First-principles data

According to r²SCAN, the (0001) surface of ScNiAl (space group P-62m) (no spin) has a surface formation energy of 1.75 J/m2.

At the r²SCAN level, the (101) AlOsCo4 surface (space group C2/m, No. 12) shows a surface formation energy of 2.41 J/m2.

At the r²SCAN level, the (011) V2BaO6 surface (space group C222, No. 21) (remark: may be polar) shows a surface formation energy of 0.58 J/m2.

According to r²SCAN, the (010) LiLaC2O6 surface (space group C2/c, No. 15) has a surface formation energy of 0.39 J/m2.

At the r2SCAN+rVV10 level, the (201) surface of Bi4TeS5 (space group C2/m) (remark: may be polar) shows a surface formation energy of 0.32 J/m2.

At the r2SCAN+rVV10 level, the (22-1) surface of CrGa15Bi8P8 (space group C2) shows a surface formation energy of 0.71 J/m2.

At the r²SCAN level, the (401) surface of Rb2InGe4As7 (space group Cm) shows a surface formation energy of 0.35 J/m2.

At the r²SCAN level, the (510) surface of Ti5N2 (space group C2/c) shows a surface formation energy of 2.28 J/m2.

At the r²SCAN level, the (10-10) surface of Rh2Sn3 (space group P63/mmc) shows a surface formation energy of 1.02 J/m2.

According to r2SCAN+rVV10, the (110) surface of Sr2TeS (space group P4/mmm) has a surface formation energy of 0.39 J/m2.

According to r²SCAN, the (102) ordered Mg0.5Hg0.5Te surface (space group I-42d, No. 122) has a surface formation energy of 0.26 J/m2.

At the r²SCAN level, the (101) Cr5Si3 surface (space group I4/mcm, No. 140) shows a surface formation energy of 1.86 J/m2.

According to r²SCAN, the (101) surface of BaCa2Ti2O7 (space group I4/mmm) has a surface formation energy of 1.09 J/m2.

According to r2SCAN+rVV10, the (001) NbMg2N3 surface (space group Cmcm, No. 63) has a surface formation energy of 1.14 J/m2.

At the GGA-PBEsol level, the (11-22) surface of Ta2V3Si (space group P63/mmc) shows a surface formation energy of 2.80 J/m2.

At the r2SCAN+rVV10 level, the (0001) surface of ilmenite-type MnGeO3 (space group R-3) shows a surface formation energy of 1.00 J/m2.

According to r2SCAN+U+rVV10, the (101) Mo2VO6 surface (space group P42/mnm, No. 136) has a surface formation energy of 1.50 J/m2.

According to r²SCAN, the (100) SnAlAgS4 surface (space group P4122, No. 91) has a surface formation energy of 0.50 J/m2.

According to r²SCAN, the (110) PtCo14 surface (space group P42/mnm, No. 136) has a surface formation energy of 2.19 J/m2.

According to r²SCAN, the (01-18) Sc4GeS2 surface (space group R-3m, No. 166) has a surface formation energy of 0.70 J/m2.

At the GGA-PBEsol level, the (01-18) surface of Ti3WC4 (space group R-3m) shows a surface formation energy of 1.72 J/m2.

According to r²SCAN, the (112) Co4Mn3Ge surface (space group I4/mmm, No. 139) has a surface formation energy of 2.17 J/m2.

At the r²SCAN level, the (114) ZnBeGe2As4 surface (space group I-4, No. 82) (remark: may be polar) shows a surface formation energy of 0.90 J/m2.

According to r²SCAN, the (015) AgPt5Sc6 surface (space group Immm, No. 71) has a surface formation energy of 1.34 J/m2.